Formula; Symmetry; System; Functional; Remark; Isotropic ¹⁷⁷Hf hyperfine coupling a [MHz]; Axial ¹⁷⁷Hf hyperfine coupling b (A∥ = a + 2b) [MHz]
monoclinic HfO2; P21/c, monoclinic; Li–Sc complex (Li_i–Sc_Hf), charge +1, spin 1/2, about C1 symmetry, nucleus: Hf with 7 O at 2.04 to 2.21 Å, 2.21 Å from the atom with the most spin; DD-PBE0 on HSE06 geometries; the isotropic part lacks core polarization; -13.1; -0.52